Calculated properties

Task: estimate the r2SCAN+U result for CeAg2KI6 in R-3, rhombohedral.
Answer: sizes of spin moments (with spin-orbit coupling, Ce) 1.02 μB and net spin moment (with spin-orbit coupling) 0.99 μB per formula unit

Task: estimate the r2SCAN+rVV10 result for CuGdI in C2/m, monoclinic.
Answer: sizes of spin moments (with spin-orbit coupling, Gd) 7.08 μB

Q: What does DFT (r2SCAN) give for RbPtUS3 in Cmcm?
A: The sizes of spin moments (with spin-orbit coupling, Pt) is 0.12 μB, the sizes of spin moments (with spin-orbit coupling, U) is 1.48 μB and the net spin moment (with spin-orbit coupling) is 1.31 μB per formula unit.

Q: What does r2SCAN+rVV10 give for NpGe2F8 in C2/m, monoclinic?
A: The sizes of spin moments (with spin-orbit coupling, Np) is 2.41 μB and the net spin moment (with spin-orbit coupling) is 2.88 μB per formula unit.

Task: estimate the DFT (r2SCAN) result for CoFeHf6 in Amm2, orthorhombic.
Answer: sizes of spin moments (with spin-orbit coupling, Fe) 1.58 μB and sizes of spin moments (with spin-orbit coupling, Co) 0.82 μB

Q: What does r2SCAN+rVV10 give for GdI3 in C2/m, monoclinic?
A: The sizes of spin moments (with spin-orbit coupling, Gd) is 6.98 μB.

Task: estimate the DFT (r2SCAN) result for PuCdBa2O6 in P2_1/c, monoclinic.
Answer: sizes of spin moments (with spin-orbit coupling, Pu) 0.05 μB

Task: estimate the DFT (r2SCAN) result for AmRb4F10 in C2/m, monoclinic.
Answer: sizes of spin moments (with spin-orbit coupling, Am) 3.59 μB and net spin moment (with spin-orbit coupling) 4.83 μB per formula unit

Q: What does r2SCAN+rVV10 give for YbCdO2H2Br2 in P3m1, trigonal?
A: The sizes of spin moments (with spin-orbit coupling, Yb) is 0.12 μB and the net spin moment (with spin-orbit coupling) is 0.12 μB per formula unit.

Q: What does r2SCAN+rVV10 give for U2LiRbSe4 in Cmcm, orthorhombic?
A: The sizes of spin moments (with spin-orbit coupling, U) is 2.50 μB and the net spin moment (with spin-orbit coupling) is 5.77 μB per formula unit.

Task: estimate the DFT (r2SCAN) result for Co2ZrHf in P4/mmm, tetragonal.
Answer: sizes of spin moments (with spin-orbit coupling, Hf) 0.19 μB, sizes of spin moments (with spin-orbit coupling, Zr) 0.20 μB, sizes of spin moments (with spin-orbit coupling, Co) 1.47 μB and net spin moment (with spin-orbit coupling) 1.96 μB per formula unit

Q: What does DFT (r2SCAN) give for Na2ScPaS4 in P2/m?
A: The sizes of spin moments (with spin-orbit coupling, Sc) is 0.22 μB and the sizes of spin moments (with spin-orbit coupling, Pa) is 0.95 μB.

Task: estimate the r2SCAN+U result for U(PO4)(OH) in Cmce.
Answer: sizes of spin moments (with spin-orbit coupling, U) 1.60 μB

Q: What does DFT (r2SCAN) give for Co3FeHf4 in I4/mmm, tetragonal?
A: The sizes of spin moments (with spin-orbit coupling, Hf) is 0.24 μB, the sizes of spin moments (with spin-orbit coupling, Fe) is 1.32 μB, the sizes of spin moments (with spin-orbit coupling, Co) is 1.36 μB and the net spin moment (with spin-orbit coupling) is 3.11 μB per formula unit.

Q: What does DFT (r2SCAN) give for LiUAsO in P4/nmm?
A: The sizes of spin moments (with spin-orbit coupling, U) is 1.62 μB and the net spin moment (with spin-orbit coupling) is 1.86 μB per formula unit.

Task: estimate the DFT (r2SCAN) result for Pt9IrMg2 in P4/mmm, tetragonal.
Answer: sizes of spin moments (with spin-orbit coupling, Ir) 0.65 μB and net spin moment (with spin-orbit coupling) 1.53 μB per formula unit

Task: estimate the DFT (r2SCAN) result for NpBaCs2O5 in Immm, orthorhombic.
Answer: sizes of spin moments (with spin-orbit coupling, Np) 0.93 μB

Task: estimate the r2SCAN+U result for Gd3Fe4AmO12 in Pm.
Answer: sizes of spin moments (with spin-orbit coupling, Gd) 6.82 μB, sizes of spin moments (with spin-orbit coupling, Fe) 3.92 μB, sizes of spin moments (with spin-orbit coupling, Am) 5.16 μB and net spin moment (with spin-orbit coupling) 1.14 μB per formula unit

Task: estimate the DFT (r2SCAN) result for Ru2CoTa3 in Cmmm, orthorhombic.
Answer: sizes of spin moments (with spin-orbit coupling, Co) 1.66 μB

Q: What does DFT (r2SCAN) give for AgTeO4 in Pca21?
A: The sizes of spin moments (with spin-orbit coupling, Ag) is 0.37 μB.

Task: estimate the r2SCAN+U result for TaNiSr2O6 in Fm-3m, cubic.
Answer: sizes of spin moments (with spin-orbit coupling, Ni) 1.24 μB and net spin moment (with spin-orbit coupling) 1.00 μB per formula unit

Q: What does r2SCAN+rVV10 give for CoY6Te2 in Amm2, orthorhombic?
A: The sizes of spin moments (with spin-orbit coupling, Co) is 1.26 μB.

Q: What does r2SCAN+U give for Pu3CaTl4O12 in Im-3m, cubic?
A: The sizes of spin moments (with spin-orbit coupling, Pu) is 1.81 μB and the net spin moment (with spin-orbit coupling) is 5.64 μB per formula unit.

Q: What does r2SCAN+rVV10 give for PaAc2Tl2S6 in C2/m, monoclinic?
A: The sizes of spin moments (with spin-orbit coupling, Pa) is 0.82 μB and the net spin moment (with spin-orbit coupling) is 0.93 μB per formula unit.

Q: What does DFT (r2SCAN) give for UPuRuPd in F-43m?
A: The sizes of spin moments (with spin-orbit coupling, Pu) is 4.10 μB.

Task: estimate the DFT (r2SCAN) result for ScUSe3 in Cmcm.
Answer: sizes of spin moments (with spin-orbit coupling, U) 2.44 μB

Task: estimate the r2SCAN+U result for TlFeIrO6 in P312.
Answer: sizes of spin moments (with spin-orbit coupling, Fe) 3.91 μB and sizes of spin moments (with spin-orbit coupling, Ir) 0.90 μB

Q: What does r2SCAN+rVV10 give for Tl3CmS3 in P21/m?
A: The sizes of spin moments (with spin-orbit coupling, Cm) is 6.48 μB.

Q: What does r2SCAN+U give for UCaNa2F8 in I-4m2, tetragonal?
A: The sizes of spin moments (with spin-orbit coupling, U) is 1.61 μB and the net spin moment (with spin-orbit coupling) is 1.90 μB per formula unit.

Q: What does DFT (r2SCAN) give for Pt4Pd3Fe in I4/mmm, tetragonal?
A: The sizes of spin moments (with spin-orbit coupling, Fe) is 3.55 μB, the sizes of spin moments (with spin-orbit coupling, Pt) is 0.37 μB and the net spin moment (with spin-orbit coupling) is 5.81 μB per formula unit.

Task: estimate the r2SCAN+U result for CoCuTl2F6 in I4/mmm, tetragonal.
Answer: sizes of spin moments (with spin-orbit coupling, Cu) 0.75 μB, sizes of spin moments (with spin-orbit coupling, Co) 2.61 μB and net spin moment (with spin-orbit coupling) 2.00 μB per formula unit

Task: estimate the DFT (r2SCAN) result for PuCeLa2N4 in P2/m, monoclinic.
Answer: sizes of spin moments (with spin-orbit coupling, Pu) 3.89 μB